First-principles data

| Crystal | Space group | Theory | Result |
|---|---|---|---|
| Pt6Sc5Ca | Cmmm | r2SCAN meta-GGA | width of hyperbolic range 0.00 eV; mean interband ε2 from 800 to 2500 nm 16 |
| DyNi4As2 | P42/mnm | r2SCAN meta-GGA | unscreened plasma energy of free electrons 2.94 eV; least unscreened plasma energy over polarisations 2.56 eV; lowest plasmon 18.79 eV; plasmonic quality −ε1/ε2 at 633 nm 0.16; sunlight absorbed by an opaque piece 44 %; daylight through a 10 nm film 34 % |
| InCo4Ti3 | P4/mmm | r2SCAN meta-GGA | volume 14 Å³ per atom |
| TlGeIBr2 | Cm | r2SCAN+rVV10 | volume 36 Å³ per atom |